monoclinic BiPSe4 (space group C2/c) by r2SCAN+rVV10 => avg. Bader charge (Bi) 1.13 e, avg. Bader charge (P) 0.53 e, avg. Bader charge (Se) -0.41 e
monoclinic C14H12CoF2O6 (space group P2_1/c) by r2SCAN+rVV10 => electron effective mass 14.00 m₀